First-principles data

SnS2 (R-3m, no. 166), oxygen substituting for sulfur, site 6c at 0 0 0.14
functional: r2SCAN+rVV10 with HSE06 band edges
(+1/0) defect level above the top of the valence band: 0.02 eV
(+1/0) defect level below the bottom of the conduction band: 2.25 eV

CuAu-ordered Ga0.5Al0.5N, (112)-oriented surface, GaAlN2-terminated, with GaAlN2 beneath, from the bulk band edges
functional: r2SCAN
IP: 6.19 eV

tarapacaite (K2CrO4), (100)-oriented surface, K-terminated, with 3 O, Cr and KO beneath, from the bulk band edges
functional: HSE06
E_vac − E_CBM: 2.84 eV

SrCaZnP2 (Cmc21, no. 36), chromium substituting for zinc
functional: HSE06
(0/−1) defect level above the top of the valence band: 0.65 eV
(0/−1) defect level below the bottom of the conduction band: 0.36 eV

corundum-type Mg4Ta2O9, magnesium vacancy defect, site 4d at 1/3 2/3 0.02, in the growth that favours it most
functional: r2SCAN with HSE06 band edges
defect formation energy at mid-gap: 1.45 eV

wurtzite GaN (P63mc), Li on Ga's site next to Mg on Ga's site
functional: HSE06
remark: the host may rearrange around Li_Ga–Mg_Ga(0)
(0/−1) defect level above the top of the valence band: 0.78 eV
(0/−1) defect level below the bottom of the conduction band: 2.42 eV

Mo5B2P (I4/mcm, no. 140), (101)-oriented surface, terminated by half a layer of P, with Mo beneath
functional: r2SCAN
direction-averaged surface stress (tensile positive): 2.5 N/m

Y4C7 (P21/c), (001) surface, ending in Y over Y
functional: r2SCAN
surface energy: 1.74 J/m²